Simulation summary

Q: What does r2SCAN-D4/SMD//B3LYP-D4 give for the aqueous cleavage of the Si-O bond of Si(OH)2F-OSiH3 (a cluster model of SiO2) by acid hydrolysis with H3O⁺ (6 further explicit waters, etchant at 1 mol/L, associative path) (remark: this method missed its lab check; probably too high, as the hydronium must stay beside the bond)?
A: The effective activation Gibbs energy at 25 °C (maximum rise above the lowest preceding minimum, reactants included) is 59.1 kJ mol⁻¹ and the lg(k/s⁻¹) per bond from Eyring theory at 25 °C and c(etchant) = 1 mol/L is 2.4.

Task: estimate the transition-state theory on r2SCAN+rVV10 result for the reaction N-H* + AsH3 → N-AsH2* + H2 on amorphous Si2N2O with 1.7 NH2, 3.4 OH and 3.4 NH per nm² (1.18 nm² cell, gas at 10 Pa) (remark: this method missed its lab check on sticking probabilities; its edge-sharing tetrahedra may be unusually reactive; one patch of a glass that a learned potential made; the slab has a lower form; with estimated vibrations).
Answer: log10 of the net turnover frequency in s⁻¹ at 150 °C, neglecting competing reactions -23.0, log10 of the net turnover frequency in s⁻¹ at 250 °C, neglecting competing reactions -18.5, log10 of the net turnover frequency in s⁻¹ at 350 °C, neglecting competing reactions -15.3 and log10 of the net turnover frequency in s⁻¹ at 450 °C, neglecting competing reactions -13.1

Task: estimate the RPBE//rev-vdW-DF2 result for SiN/Rh(211) (remark: the same calculation in rev-vdW-DF2 missed its lab check).
Answer: formation energy E_f with respect to gaseous NH₃, SiH₄ and H₂ -0.91 eV

Q: What does rev-vdW-DF2 give for the band of the O-H stretch of hydrogen-bonded OH bonded to Si (the higher in wavenumber of 2 such; 2 modes per cell) at the reacting site after the step O-SiHCl2* + H2O → O-SiHCl(OH)* + HCl (earlier: SiHCl3 binds at O-H and loses Cl as HCl) on amorphous SiO₂ surface with 4.1 OH groups per nm² (simulation cell of 1.5 nm²) (remark: such values missed their lab check in r2SCAN+rVV10; one small patch, and a learned potential made the glass; the product may have lower forms)?
A: The harmonic vibrational frequency (intensity-weighted average) is 3311 cm⁻¹.

Task: estimate the harmonic transition-state theory on RPBE//rev-vdW-DF2 result for CHNH(ads) → CNH(ads) + H(ads) on Si-terminated NbSi₂(101̄2).
Answer: base-10 logarithm of the forward reaction rate constant in s⁻¹ at 200 °C 2.6, base-10 logarithm of the forward reaction rate constant in s⁻¹ at 300 °C 4.4, base-10 logarithm of the forward reaction rate constant in s⁻¹ at 400 °C 5.8 and 300 °C reverse rate constant per site at unit coverages, log10(k/s⁻¹) 3.3

Q: What does transition-state theory on optB88-vdW//r2SCAN+rVV10 give for the reaction Ru(dmbd)(CO)3 → RuC9H10O3(NH2)* (in which the surface's Si-N bond parts, with what it took from the surface in brackets; Ru(dmbd)(CO)3 = tricarbonyl(2,3-dimethylbutadiene)ruthenium) at a full inhibitor layer of acetylacetone (enol) (bound by Hacac + NH2* → C5H7O2* + NH3; 3.4 per nm²), less one molecule per cell, on NH₂/NH-terminated amorphous Si₃N₄ (4.3 NH₂/nm², 4.3 NH/nm²) (1.16 nm² surface unit cell, gas-phase pressure of 10 Pa) (remark: not checked against measurements; its edge-sharing tetrahedra may be unusually reactive; one patch of a glass that a learned potential made; the product can fall back, so it assumes a further step that takes 1 s; the slab has a lower form; with estimated vibrations)?
A: The log10 of the net turnover frequency in s⁻¹ at 150 °C, neglecting competing reactions is -20.8, the log10 of the net turnover frequency in s⁻¹ at 250 °C, neglecting competing reactions is -20.0 and the log10 of the net turnover frequency in s⁻¹ at 350 °C, neglecting competing reactions is -19.4.

Q: What does r²SCAN give for the point defect Cu_Ag in Ag (silver) [Fm3̄m]?
A: The relaxation volume in a 216-site supercell is -5.6 Å3, the shortest defect–Ag distance is 2.86 Å and the Bader charge on the Cu point-defect atom is 0.12 e.

Task: estimate the HSE result for a nearest-neighbor Sn_Ga–Fᵢ pair in InGaZnO₄ (IGZO) [P2/m] (Ga and Zn ordered in rows, charge +1, spin 1/2, about Cs symmetry, nucleus: Ga with 5 O at 1.90 to 2.01 Å, 2.01 Å from the atom with the most spin) (remark: the sign means little, as η is near 1).
Answer: ⁶⁹Ga quadrupolar coupling constant CQ 9.51 MHz and asymmetry parameter of the electric-field-gradient (EFG) tensor 0.96

Task: estimate the r2SCAN+rVV10 result for a free-standing (101) film of 6 cation layers cut from polar orthorhombic (Pca21) HfO2 (polar axis c, with 1 × (OH⁻ added on the positive face and H⁺ added on the negative face) per 36 Å² cell) (remark: not checked against measurements).
Answer: E_surf (mean of both faces, relative to the crystal and free H2O at 0 K) 1.6 J/m^2, formation energy relative to monoclinic P21/c bulk and gas-phase H₂O at 0 K 632.7 meV per cation, bulk energy of the parent phase with respect to monoclinic P21/c bulk 44.8 meV per cation and H₂O adsorption energy per pair of charges placed on the faces, relative to the clean slab (negative if exothermic) -3.593 eV

Task: estimate the LDA on r2SCAN+rVV10 geometries result for a shorted metal-ferroelectric-metal structure of Pca2_1 Hf₀.₅Zr₀.₅O₂(001) with Ti-terminated TiN(111) as top and bottom electrodes (film: 8 cation layers of ordered alloy, electrodes: rock-salt TiN strained to film, model: abrupt and single-domain, P reference: cubic fluorite, top interface: 1/2 O added per outermost cation, P direction: toward top) (remark: the same calculation in HSE06 missed its lab check).
Answer: electron SBH at the interface on the tail side of the polarization vector 0.71 eV, Φn (P pointing toward the interface) 0.38 eV, hole Schottky barrier height with polarization pointing away from the interface 3.28 eV and Φp (P pointing toward the interface) 3.62 eV

Q: What does r²SCAN give for interstitial oxygen in amorphous indium gallium oxide (In:Ga = 2:1) (charge -2, as an oxide ion, with O bonded to Ga at 2.00 Å, In at 2.17 Å, In at 2.19 Å, In at 2.45 Å) (remark: a learned potential made the glass)?
A: The highest harmonic frequency from a partial Hessian of the defect atoms only is 514 cm⁻¹ and the Bader charge of that O is -1.35 e.

Q: What does GGA-PBEsol give for substitutional Ru on the Al site at the RuAl(110)/Ti(0001) coincidence interface (interfacial area of 1.26 nm² per antisite, 10:18 surface-cell matching, rotated 5.3°, strains of -2.2% and -4.2% applied to Ti) (remark: not checked against measurements; an idealized interface, with no sites tried inside the Ti; a lower structure may exist; a lower, rearranged form isn't counted)?
A: The minimum segregation energy over all sites, relative to a substitutional site in bulk RuAl (negative if bound) is -0.89 eV.

Q: What does HSE06+D3(BJ) give for an O dangling bond (backed by three Hf) near the interface of amorphous HfO2 on monolayer WS2 (1.9 Å into the amorphous HfO2 from interface 1) (remark: one site in one model)?
A: The total spin magnetization in charge state 0 is 1 μB, the shortest bond length of the O atom, to Hf, charge state 0 is 2.394 Å, the partial charge of the oxygen atom from intrinsic atomic orbitals, charge state 0 is -0.52 e and the maximum on-site spin moment from Hirshfeld partitioning, on O, charge state 0 is 0.87 μB.

Task: estimate the DFT-LDA result for wurtzite AlN alloyed with Ga and La at 12.5% and 12.5% of the cation sites, respectively (zero external stress, random alloy modelled by one Al₃₆Ga₆La₆N₄₈ SQS, no domain walls) (remark: the same calculation in r2SCAN+rVV10 missed its lab check).
Answer: piezo coefficient d33 8.0 pm/V, piezo coefficient d31 -3.4 pm/V, piezo coefficient d15 -7.8 pm/V and film piezoelectric modulus d33,f under substrate clamping, along c 5.47 pm/V

Q: What does ωB97M(2)//PBE0-D3(BJ) give for the gas-phase reaction Al(Me-amd)(CH3)2 → Al(CH3)3 + CH3NCNCH3 (Me-amd: N,N'-dimethylacetamidinate) (remark: not checked against measurements)?
A: The 298 K enthalpy of reaction is 268.2 kJ mol⁻¹.

Task: estimate the r2SCAN+rVV10//rev-vdW-DF2 result for the reaction Al(CH3)2ClI* + TiI3* → Ti(CH3)I3* + Al(CH3)ClI* on Al-terminated γ-TiAl(110) (remark: this method puts whole depositions too far uphill; the slab's lower magnetic state isn't used).
Answer: surface reaction energy ΔE, each adsorbate in its own cell -0.53 eV

Task: estimate the GGA-PBEsol result for LiCa2Si3 [Pnnm] (r2SCAN structure, axes c < a < b).
Answer: vF (Fermi-surface average) 5.13 ×10⁵ m/s

Task: estimate the HSE06 ΔSCF on r2SCAN geometries result for an O atom (neighbours Zn at 1.89 Å (which has 5 O), Ga at 2.01 Å (5 O), In at 2.13 Å (5 O), Ga at 2.13 Å (5 O); 3.83 Å from the defect) at an O vacancy holding two H (charge 0; as two H on metals; the missing O was bonded to 2 In and 1 Ga; nearest metals In at 1.8 Å, Ga at 2.1 Å, In at 2.4 Å, Ga at 3.1 Å and Zn at 3.4 Å) in amorphous In-Ga-Zn-O (In:Ga:Zn = 3:1:2) (remark: not checked against measurements; a learned potential made the glass; includes a lasting rearrangement of the glass).
Answer: core-electron binding energy shift ΔCEBE of O 1s from the O mean in the defect-free film 0.18 eV

Task: estimate the ωB97M-V/SMD//B3LYP-D4 result for HCl-induced splitting of SiF₃-OSi(OH)₃ (SiO₂ model cluster) at its Si–O bond under aqueous conditions (with 3 extra water molecules treated explicitly, 1 mol L⁻¹ preassembled etchant, via an associative pathway) (remark: this method missed its lab check).
Answer: Gibbs free energy of association of the separated reactants into the reactant complex at 25 °C 15.1 kJ mol⁻¹, Gibbs energy of the first transition state relative to the separated reactants (Si-Cl forms and Si-O forms, 25 °C) 71.5 kJ/mol, ΔG(INT1, adduct) at 25 °C relative to separated reactants 48.4 kJ mol⁻¹, ΔG of the second intermediate vs. separated reactants (adduct, 25 °C) 47.2 kJ mol⁻¹, ΔG‡ for Si-O bond cleavage via TS3 measured from the separated reactants at 25 °C 69.3 kJ mol⁻¹ and product-complex free energy at 25 °C, referenced to the free reactants 57.1 kJ mol⁻¹

Q: What does r²SCAN give for β-Ga₂O₃ (C2/m) containing Ge_Ga defects at 6.3×10²⁰ cm⁻³ (1.67% of all Ga sites) (periodic array of neutral dopants, site beside 4 O, at the undoped r2SCAN lattice, a competing form, moved to the site beside 6 O, site symmetry m) (remark: not checked against measurements)?
A: The energy relative to the preferred form with site symmetry m is 0.11 eV, the avg. NN bond length at the Ge atom is 1.925 Å, the length of the shortest bond to germanium is 1.881 Å, the longest Ge nearest-neighbor bond length is 1.984 Å and the Ge off-center displacement is 0.03 Å.

Task: estimate the DFT-LDA result for wurtzite GaN with Sc on 50% of the cation sites ((0001) film at -3% biaxial strain, one quasi-random Ga24Sc24N48 cell, single domain) (remark: not checked against measurements).
Answer: elastic tensor component C11 281 GPa, elastic tensor component C12 165 GPa, elastic tensor component C13 144 GPa, elastic tensor component C33 224 GPa and elastic tensor component C44 61 GPa

Q: What does PBE0-D3(BJ)//ωB97X-D3(BJ) give for the gas-phase dissociative electron attachment e⁻ + MoCl3(NMe2) → MoCl3 + NMe2⁻ (remark: not checked against measurements)?
A: The minimum energy thermochemically required for the reaction at 0 K is 2.40 eV.

Q: What does HSE06 (relaxed in HSE06) give for an O₂ molecule at an interstitial site in amorphous InGaZnO with an In:Ga:Zn ratio of 5:1:3 (cavity-adjacent position occupied in the 0 charge state by spin-triplet O₂, both O atoms uncoordinated by metal) (remark: a learned potential made the glass; not checked against measurements, and a related check on crystals missed; one site in one model; includes a lasting rearrangement of the glass)?
A: The transition level ε(-2/0) measured down from the CBM is 0.18 eV and the transition level ε(-2/-1) measured down from the CBM is -0.07 eV.

Q: What does RPBE//rev-vdW-DF2 give for the reaction HF* → F* + H* on Al/Rh-terminated RhAl(110) (remark: not checked against measurements)?
A: The surface reaction energy ΔE, each adsorbate in its own cell is -0.88 eV.

Q: What does B3LYP-D4/C-PCM give for the second transition state (TS2) in the mechanism by which HF cleaves the Ge–O bond of Ge(OH)₃-OGe(OH)₃ (a cluster representing GeO₂) in water (3 further explicit waters, etchant at 1 mol/L, associative path; at this point: H transfer)?
A: The germanium–oxygen separation along the bond to the leaving group is 1.953 Å and the imaginary frequency (absolute value) is 556 cm⁻¹.

Q: What does rev-vdW-DF2 give for PF₃-covered Pt(111) (A = 1.29 nm²)?
A: The integral adsorption energy per adsorbate at 0.8 nm⁻² (negative if bound) is -1.74 eV, the integral adsorption energy per adsorbate at 1.6 nm⁻² (negative if bound) is -1.74 eV, the integral adsorption energy per adsorbate at 2.3 nm⁻² (negative if bound) is -1.73 eV, the integral adsorption energy per adsorbate at 3.1 nm⁻² (negative if bound) is -1.72 eV, the integral adsorption energy per adsorbate at 3.9 nm⁻² (negative if bound) is -1.71 eV and the integral adsorption energy per adsorbate at 4.7 nm⁻² (negative if bound) is -1.65 eV.

Q: What does transition-state theory with Eckart tunneling on CCSD(T)//ωB97X-D3(BJ) give for the reaction of MoCl₅ with HI to form MoCl₄I and HCl in the gas phase (remark: the same calculation in ωB97M-V missed its lab check on rates; its basis overbinds saddles with such heavy atoms, so the barrier is probably too low)?
A: The log₁₀[k∞(100 °C)/(cm³ molec⁻¹ s⁻¹)] is -17.0, the log₁₀[k∞(200 °C)/(cm³ molec⁻¹ s⁻¹)] is -16.3, the log₁₀[k∞(300 °C)/(cm³ molec⁻¹ s⁻¹)] is -15.8 and the log₁₀[k∞(400 °C)/(cm³ molec⁻¹ s⁻¹)] is -15.4.

Task: estimate the rev-vdW-DF2//PBE0-D3(BJ) result for the gas-phase reaction Al(CH3CH(CH2)CH3)2Br → Al(CH3CH(CH2)CH3)(CH3CHCH2)Br + CH3 (remark: not checked against measurements).
Answer: 298 K enthalpy of reaction 306.6 kJ mol⁻¹

Task: estimate the r2SCAN+rVV10 result for rutile-structured TiO₂ with V-for-Ti and N-for-O substitutions (1 and 1, respectively, per 8-f.u. supercell) (most stable configuration found, cell and ions fully relaxed, Cm symmetry) (remark: not checked against measurements).
Answer: mean V–X distance (X = bonded atom) 1.821 Å, d_min of V bonds 1.643 Å, effective CN of V atoms 4.3, maximum displacement of vanadium atoms from their ideal sites 0.27 Å, mean Ti–X distance (X = bonded atom) 1.949 Å and d_min of Ti bonds 1.842 Å

Task: estimate the r2SCAN on r2SCAN+rVV10 geometries result for the reaction Hf-O + H2O → Hf-OH + H-O of one molecule with one Hf-O bond in amorphous HfSiO4 (at one 2.24 Å bond picked as typical, with the attacked Hf bonded to 6 O, and the leaving O to 1 Si and 2 Hf at angles of 104° and 127° to the bond) (remark: not checked against measurements; a learned potential made the glass; other bonds change too; the search is unsure in glasses with a metal).
Answer: pre-reaction complex (PRC) formation energy from the free gas molecule and the empty glass host -0.64 eV

Q: What does CCSD(T)//ωB97X-D3(BJ) give for the splitting of a free ZrF₂(OH) molecule into neutral ZrF(OH) and F fragments (remark: not checked against measurements; a ground state's spin is unsure)?
A: The bond cleavage energy at 0 K is 6.99 eV.

Task: estimate the r2SCAN+rVV10 result for SiCl₄ precursor or reactant on an unpassivated α-Al₂O₃(0001) surface (not dissociated, surface concentration 0.73E14 cm-2) (remark: at best metastable, as a reacted form is lower in r2SCAN+rVV10).
Answer: surface preparation energy (distortion to the adsorption geometry) 0.11 eV, adsorbate preparation energy 0.06 eV, interaction energy (E_int) of the distorted fragments, adsorbate and surface -0.88 eV, ΔEc,nl on adsorption (nonlocal dispersion term) -0.34 eV, ZPE change on adsorption 0.02 eV and highest adsorbate harmonic frequency 641 cm⁻¹